According to PBE+D3, a two-dimensional (2D) nanosheet of BiSbSeTe₂ [P2₁/m] (thickness of 2 layers) has an E_vac − E_CBM of 4.49 eV.